Simulation summary

Q: What does DFT-PBEsol give for AgYSrSSe2 (No. 63)?
A: The polycrystalline shear wave velocity is 2.328 km/s and the ΘD (elastic) is 269.2 K.

Q: What does SevenNet-0 (machine-learned potential) give for Fe2ZrHf5 (No. 8)?
A: The polycrystalline shear wave velocity is 1.008 km/s and the ΘD (elastic) is 126.8 K.

Task: estimate the PET-OMat-S (machine-learned potential) result for Al3Cu3IrCo2 (No. 42).
Answer: polycrystalline shear wave velocity 2.843 km/s and ΘD (elastic) 408.1 K

Q: What does DFT-PBEsol give for MgHgS2 (Cm)?
A: The polycrystalline shear wave velocity is 1.822 km/s and the ΘD (elastic) is 212.5 K.

Q: What does PET-OMat-S (machine-learned potential) give for Mg2Y2Rh4Sn3Si (Cm)?
A: The polycrystalline shear wave velocity is 2.484 km/s and the ΘD (elastic) is 306.7 K.

Task: estimate the PET-OMat-S (machine-learned potential) result for Ni5Pt4Fe3Mn (No. 8).
Answer: polycrystalline shear wave velocity 2.394 km/s and ΘD (elastic) 340.1 K

Task: estimate the PET-OMat-S (machine-learned potential) result for Ta3SiGe5 (No. 5).
Answer: polycrystalline shear wave velocity 3.001 km/s and ΘD (elastic) 392.0 K

Task: estimate the PET-OMat-S (machine-learned potential) result for In2Ga6AsPBi6 (No. 44).
Answer: polycrystalline shear wave velocity 1.727 km/s and ΘD (elastic) 180.2 K